Calculated properties

When the (21-31) surface of YZr2B6 [P6/mmm] is calculated with r2SCAN, the surface energy σ is 2.75 J m⁻².

When the (0001) face of GeSiBr [P63/mmc] is calculated with r²SCAN+rVV10, the surface energy σ is 0.12 J m⁻².

We ran LDA on the (11-21) face of Zr3Rh2IrIn3 [P-6] and found that its surface energy σ is 1.68 J m⁻².

When the (111) face of AlWO4 [Pmn21] is calculated with r²SCAN+U (remark: perhaps lowered by a distortion), the surface energy σ is 1.52 J m⁻².

When the (01-12) face of CdIn [R-3m] is calculated with r²SCAN+rVV10, the surface energy σ is 0.56 J m⁻².

We ran r²SCAN+rVV10 on the (010) face of LiAlSiTe4 [Pm] (remark: perhaps lowered by a distortion) and found that its surface energy σ is 0.43 J m⁻².

When the (11-20) surface of NiCuSi [P63/mmc] (no spin) is calculated with r2SCAN, the surface energy σ is 1.33 J m⁻².

We ran r²SCAN+U on the (010) face of double perovskite Tl2NiMnO6 and found that its surface energy σ is 1.24 J m⁻².

When the (111) surface of ThIr3B [Pm-3m] is calculated with r2SCAN, the surface energy σ is 1.48 J m⁻².

We ran r2SCAN on the (101) face of LuBi3O6 [P21/c] and found that its surface energy σ is 0.39 J m⁻².

We ran r2SCAN on the (22-1) face of Cs3Bi2NbV2O12 [Cc] (remark: perhaps lowered by a distortion) and found that its surface energy σ is 0.36 J m⁻².

We ran r²SCAN+rVV10 on the (110) surface of Mg2CuAgSb2 [I-4c2] and found that its surface energy σ is 0.71 J m⁻².